| Crystal | System | Functional | Remark | Ea,app (from the gas-phase reactant) [eV] |
|---|---|---|---|---|
| reaction Ru(chd)(CO)3* → Ru(CO)3* + chd* on Ru(10-15) precovered with 5.9 CO per nm² | 1.69 nm² cell, chd: 1,3-cyclohexadiene | RPBE//rev-vdW-DF2 | the barrier may be far too high, as the path may not begin at the reactant's lowest pose; any barrier to entering the layer is left out; DFT didn't follow the whole path | 1.56 |